First-principles data

CrFePt2 (space group I-4m2, tetragonal)
functional: PET-OMat-S (machine-learned potential)
enthalpy of formation: -0.19 eV per atom

Ca2Ge3 (space group C2/m)
functional: MS-B86bl
remark: doubtful: it includes the strain energy of another functional's geometry
enthalpy of formation: -0.28 eV per atom

Ga4PAs2Sb (space group P-4m2, tetragonal)
functional: r2SCAN meta-GGA
enthalpy of formation: -0.38 eV per atom

SrCdAsI (space group R-3m, rhombohedral)
functional: PET-OMat-S+D3(BJ) (machine-learned potential)
enthalpy of formation: -1.12 eV per atom

Sn3Ge2 (space group Imm2)
functional: BEEF-vdW
enthalpy of formation: 0.05 eV per atom

CaLa2PtO (space group P4/mmm, tetragonal)
functional: r2SCAN meta-GGA
enthalpy of formation: -1.60 eV per atom

RuCu2 (space group Immm, orthorhombic)
functional: MACE-MPA-0 (machine-learned potential)
enthalpy of formation: 0.30 eV per atom

NbVBr6 (space group I4/mmm)
functional: DFT (PBEsol)
enthalpy of formation: -0.79 eV per atom